First-principles data

formula, symmetry, case, theory, result
intermetallic Co3Ni, "P6_3/mmc, no. 194", "Pt dopant on a Ni site, on 1 of 6 sublattice sites", r2SCAN, DOS within ~0.4 eV of EF 0.670 states/eV per atom; spin polarisation in the vicinity of the Fermi level -60.32 %; total magnetic moment per cell 35.7 μ_B; largest local spin magnetic moment μ_spin 1.930 μ_B
Ti2CSb, R-3m, "(11-20) surface, 6.4 Å film", PBEsol, DOS within ~0.2 eV of EF 0.672 states/eV per atom